Computed values

We ran DFT-r2SCAN on ScNiAuZn [F-43m] and found that its mean Bader basin volume (Sc) is 10.0 Å³, its mean Bader basin volume (Ni) is 15.8 Å³, its mean Bader basin volume (Au) is 22.7 Å³ and its mean Bader basin volume (Zn) is 13.3 Å³. When Rh2SnSb [P21/m] is calculated with DFT-r2SCAN, the mean Bader basin volume (Rh) is 18.4 Å³, the mean Bader basin volume (Sn) is 18.4 Å³ and the mean Bader basin volume (Sb) is 19.1 Å³. When AlIn₂Pt₂PdZr₃ [#38] is calculated with DFT-r2SCAN, the mean Bader basin volume (Zr) is 14.4 Å³, the mean Bader basin volume (Pd) is 23.8 Å³, the mean Bader basin volume (Pt) is 27.4 Å³, the mean Bader basin volume (In) is 20.0 Å³ and the mean Bader basin volume (Al) is 8.5 Å³. We ran DFT-r2SCAN on CaCuZn [Imm2] and found that its mean Bader basin volume (Ca) is 14.3 Å³, its mean Bader basin volume (Cu) is 21.8 Å³ and its mean Bader basin volume (Zn) is 22.1 Å³. When Ba2P7Br [P21/m] is calculated with r2SCAN+rVV10, the mean Bader basin volume (Ba) is 27.2 Å³, the mean Bader basin volume (P) is 23.7 Å³ and the mean Bader basin volume (Br) is 36.0 Å³. We ran DFT-r2SCAN on CuNiHfSi₂ [#119] and found that its mean Bader basin volume (Hf) is 13.7 Å³, its mean Bader basin volume (Ni) is 12.8 Å³, its mean Bader basin volume (Cu) is 12.2 Å³ and its mean Bader basin volume (Si) is 14.7 Å³. When GdKSiSe₄ [#4] is calculated with r2SCAN+rVV10, the mean Bader basin volume (K) is 22.0 Å³, the mean Bader basin volume (Gd) is 17.7 Å³, the mean Bader basin volume (Si) is 7.7 Å³ and the mean Bader basin volume (Se) is 36.5 Å³. When Mn₅Si₃ [#140] is calculated with DFT-r2SCAN, the mean Bader basin volume (Mn) is 11.5 Å³ and the mean Bader basin volume (Si) is 15.1 Å³. When Ba₂(ClO₂)₄·7H₂O [#15] is calculated with r2SCAN+rVV10, the mean Bader basin volume (Ba) is 23.4 Å³, the mean Bader basin volume (H) is 1.8 Å³, the mean Bader basin volume (Cl) is 18.4 Å³ and the mean Bader basin volume (O) is 15.8 Å³. We ran DFT-r2SCAN on CaMgAu [Pnma] and found that its mean Bader basin volume (Ca) is 15.0 Å³, its mean Bader basin volume (Mg) is 9.0 Å³ and its mean Bader basin volume (Au) is 46.5 Å³. When InTiHfC [#187] is calculated with DFT-r2SCAN, the mean Bader basin volume (Hf) is 14.0 Å³, the mean Bader basin volume (Ti) is 10.4 Å³, the mean Bader basin volume (In) is 26.8 Å³ and the mean Bader basin volume (C) is 14.0 Å³. When RbOH·H₂O [#36] is calculated with DFT-r2SCAN, the mean Bader basin volume (Rb) is 26.0 Å³, the mean Bader basin volume (O) is 18.6 Å³ and the mean Bader basin volume (H) is 1.8 Å³. When AuAg₃Ba₃ [#12] is calculated with DFT-r2SCAN, the mean Bader basin volume (Ba) is 31.7 Å³, the mean Bader basin volume (Ag) is 35.0 Å³ and the mean Bader basin volume (Au) is 33.1 Å³. We ran DFT-r2SCAN on GdAcV2O8 [I-4m2] and found that its mean Bader basin volume (Gd) is 14.7 Å³, its mean Bader basin volume (Ac) is 20.1 Å³, its mean Bader basin volume (V) is 7.6 Å³ and its mean Bader basin volume (O) is 16.3 Å³. When TaSrCsSe₄ [#11] is calculated with r2SCAN+rVV10, the mean Bader basin volume (Cs) is 39.5 Å³, the mean Bader basin volume (Sr) is 20.1 Å³, the mean Bader basin volume (Ta) is 15.7 Å³ and the mean Bader basin volume (Se) is 40.5 Å³. When Au₈Ag₂Mn [#12] is calculated with DFT-r2SCAN, the mean Bader basin volume (Mn) is 11.0 Å³, the mean Bader basin volume (Ag) is 15.5 Å³ and the mean Bader basin volume (Au) is 18.5 Å³. When SnTiSr₂O₆ [#225] is calculated with DFT-r2SCAN, the mean Bader basin volume (Sr) is 16.1 Å³, the mean Bader basin volume (Ti) is 6.6 Å³, the mean Bader basin volume (Sn) is 9.2 Å³ and the mean Bader basin volume (O) is 13.1 Å³. When Pd₂Ca₂Sr [#127] is calculated with DFT-r2SCAN, the mean Bader basin volume (Sr) is 26.7 Å³, the mean Bader basin volume (Ca) is 16.0 Å³ and the mean Bader basin volume (Pd) is 37.5 Å³. We ran DFT-r2SCAN on Ba2YBiO6 [C2/m] and found that its mean Bader basin volume (Ba) is 23.5 Å³, its mean Bader basin volume (Y) is 11.9 Å³, its mean Bader basin volume (Bi) is 12.1 Å³ and its mean Bader basin volume (O) is 14.6 Å³. When LiRbSeF₆ [#149] is calculated with DFT-r2SCAN, the mean Bader basin volume (Rb) is 27.0 Å³, the mean Bader basin volume (Li) is 3.0 Å³, the mean Bader basin volume (Se) is 9.6 Å³ and the mean Bader basin volume (F) is 16.3 Å³. When NaLi2Bi [Fm-3m] is calculated with DFT-r2SCAN, the mean Bader basin volume (Na) is 10.2 Å³, the mean Bader basin volume (Li) is 4.2 Å³ and the mean Bader basin volume (Bi) is 65.5 Å³. We ran r2SCAN+rVV10 on Sn₄CrSe₈ [#166] and found that its mean Bader basin volume (Cr) is 11.3 Å³, its mean Bader basin volume (Sn) is 18.4 Å³ and its mean Bader basin volume (Se) is 30.2 Å³. We ran DFT-r2SCAN on LiAlPO₄F [#2] and found that its mean Bader basin volume (Li) is 3.2 Å³, its mean Bader basin volume (Al) is 3.1 Å³, its mean Bader basin volume (P) is 2.7 Å³, its mean Bader basin volume (O) is 14.5 Å³ and its mean Bader basin volume (F) is 12.1 Å³. We ran DFT-r2SCAN on lanthanum diarsenide [#9] and found that its mean Bader basin volume (La) is 22.1 Å³ and its mean Bader basin volume (As) is 27.3 Å³. We ran DFT-r2SCAN on Cu₂Pt₄Co [#65] and found that its mean Bader basin volume (Co) is 10.3 Å³, its mean Bader basin volume (Pt) is 16.5 Å³ and its mean Bader basin volume (Cu) is 10.2 Å³. We ran DFT-r2SCAN on RuO₂F [#52] and found that its mean Bader basin volume (Ru) is 10.3 Å³, its mean Bader basin volume (O) is 14.5 Å³ and its mean Bader basin volume (F) is 13.7 Å³. We ran r2SCAN+rVV10 on FrAs₄O₆I [#191] and found that its mean Bader basin volume (Fr) is 39.7 Å³, its mean Bader basin volume (As) is 15.7 Å³, its mean Bader basin volume (O) is 15.4 Å³ and its mean Bader basin volume (I) is 42.7 Å³. When AmScCsSe₅ [#63] is calculated with r2SCAN+rVV10, the mean Bader basin volume (Cs) is 35.5 Å³, the mean Bader basin volume (Sc) is 10.8 Å³, the mean Bader basin volume (Am) is 19.4 Å³ and the mean Bader basin volume (Se) is 32.7 Å³. When CaCu3Ga2Sb2O12 [Pn-3] is calculated with r2SCAN+U, the mean Bader basin volume (Ca) is 11.1 Å³, the mean Bader basin volume (Cu) is 9.7 Å³, the mean Bader basin volume (Ga) is 6.8 Å³, the mean Bader basin volume (Sb) is 8.6 Å³ and the mean Bader basin volume (O) is 11.4 Å³. When silicon dioxide [#148] is calculated with DFT-r2SCAN, the mean Bader basin volume (Si) is 2.7 Å³ and the mean Bader basin volume (O) is 18.5 Å³. When Pt₉MnTi₂ [#123] is calculated with DFT-r2SCAN, the mean Bader basin volume (Ti) is 8.7 Å³, the mean Bader basin volume (Mn) is 9.8 Å³ and the mean Bader basin volume (Pt) is 17.0 Å³. When trichloroethane [#14] is calculated with r2SCAN+rVV10, the mean Bader basin volume (C) is 7.7 Å³, the mean Bader basin volume (H) is 5.7 Å³ and the mean Bader basin volume (Cl) is 28.8 Å³.